Formula & Case & Theory & Remark & Quadrupole coupling C_Q of ¹⁷O [MHz] \\
\hline
a-InGaZnO$_{4}$ at a low density of 5.24 g/cm³ & O atom (bonded to 1 Ga and 2 Zn at 1.83 to 2.04 Å), quenched structure 6, no defects & LAK on r2SCAN geometries & such values missed their lab check; a learned potential made the glass; the sign means little, as η is near 1 & 4.03 \\